Simulation summary

DFT-r2SCAN predicts that Ti8FeAu3 (P4/mmm, no. 123) has an absorptive part of the interband relative permittivity at 3 eV of 15 and an absorptive part of the interband relative permittivity at 5 eV of 7.9.